ordered RuCl1.5Br1.5 [Amm2, #38], neutral bromine vacancy (site 2 of 2), 32-atom host supercell by rVV10 -> average outward displacement of the defect's nearest neighbors 0.115 Å, maximum atomic displacement in the host lattice 0.189 Å
In1 N6 Sc5 [C2/m, #12] by DFT (PBE) -> atomic volume 11.7 Å3/atom
Au [Im-3m], (111) surface, 8.6 Å film by PBE+D3(BJ) -> density of states within about 0.2 eV of the Fermi energy 0.390 states/eV per atom
hexagonal sodium bismuthide [P63/mmc, #194] by DFT (PBEsol) -> unit cell dimension a 5.409 Å, unit-cell edge length c 9.624 Å, calculated density 3.786 g/cm^3, mean nearest-neighbour (NN) spacing 3.162 Å, minimum interatomic distance 3.123 Å; vs measured: a = 5.459, c = 9.674 Å (Na3As type), density 3.7 g/cm³ (X-ray density)
Ba2 Nb1 O6 Zr1 [P4/mmm, #123], nitrogen atom occupying an oxygen lattice site (next to 2 Nb), site fraction 1/24 by DFT (PBE) (remark: doubtful) -> substitution energy 2.57 eV
Br6 Ge1 Mg1, nanosheet by revPBE -> theoretical largest gap near EF 3.713 eV, theoretical ε(lowest unoccupied) − ε(highest occupied) 1.364 eV
Cu3Au-type HfIr3 (111) surface, 9.1 Å thick layer by DFT (PBE) -> density of states within about 0.2 eV of the Fermi energy 1.068 states/eV per atom
RhCo2 [Immm], (001) surface, 15.4 Å film by DFT (PBEsol) -> spin polarization around the Fermi energy -41.44 %, largest local spin magnetic moment μ_spin 1.933 μB
ordered Ta0.25Nb0.75 (110) surface [Fm-3m, #225], 9.3 Å thick layer by DFT (PBE) (remark: doubtful: it includes the strain energy of another functional's geometry) -> surface energy γ 2.13 J m-2
wurtzite cadmium telluride (11-20) surface, 6.9 Å thick layer by DFT (PBEsol) -> surface energy γ 0.25 J m-2
YPtGa3 [I-4m2], neutral Pt vacancy, 25-atom cell by DFT (r2SCAN) -> average outward displacement of the defect's nearest neighbors -0.137 Å, maximum atomic displacement in the host lattice 0.146 Å
Nb1 S2 Se2 W1 [P3m1, #156], neutral sulfur vacancy (next to 3 W), 24-atom host supercell by PBE+D3(BJ) -> average outward displacement of the defect's nearest neighbors -0.036 Å, maximum atomic displacement in the host lattice 0.041 Å
In1 N3 Ti2 (10-10) surface [P-3m1, #164], 10.6 Å thick layer by DFT (PBEsol) -> density of states within about 0.2 eV of the Fermi energy 0.299 states/eV per atom
FeAl [Pm-3m], (110) surface, 10.2 Å film by DFT (PBE) -> density of states within about 0.2 eV of the Fermi energy 1.020 states/eV per atom, spin polarization around the Fermi energy -53.84 %, largest local spin magnetic moment μ_spin 1.966 μB
Al1 N3 Sc2 [C2/m, #12] by PET-OMat-S (machine-learned potential) -> formation energy per atom -1.63 eV per atom
Co1 Ni1 Pt1 [P3m1, #156], neutral cobalt-on-platinum antisite defect, 27 atoms per supercell, pure elements as reference by DFT (PBEsol) -> formation energy -0.01 eV
Ru2CoAl3 [Cmmm], (100) surface, 8.3 Å film by DFT (r2SCAN) -> density of states within about 0.2 eV of the Fermi energy 0.712 states/eV per atom
ordered Bi2S1.5Te1.5, nanosheet by DFT (PBE) -> unit cell dimension a 4.230 Å, cell length b 7.261 Å, geometric thickness (center to center of the outermost atoms) 7.849 Å
MgCd3I8, sheet by DFT (PBE) -> formation energy per atom -0.83 eV per atom
RuPdGeSi [P21], (100) surface, 4.8 Å film by DFT (r2SCAN) -> vertical distance between the film's topmost and bottommost nuclei 3.374 Å
MoFe2B4 [Immm], (001) surface, 12.5 Å film by DFT (r2SCAN) (remark: doubtful: it includes the strain energy of another functional's geometry) -> surface energy γ 2.06 J m-2
Mg2Zn3CdSSe5 [P3m1] by DFT (PBE) -> calculated density 4.329 g/cm^3, mean nearest-neighbour (NN) spacing 2.516 Å, unit cell dimension a 4.123 Å, unit-cell edge length c 20.43 Å, mean Zn–neighbor distance (4 nearest neighbors) 2.495 Å, mean Cd–neighbor distance (4 nearest neighbors) 2.609 Å
TaWN2 [Pmn21], (100) surface, 7.6 Å film by DFT (PBEsol) -> vacuum work function 3.85 eV
ordered Zr0.8Ti0.2N [R-3m, #166], sulfur atom occupying a nitrogen lattice site (site 2 of 3), with 20% sulfur by DFT (r2SCAN) -> density of states within about 0.4 eV of the Fermi energy 0.410 states/eV per atom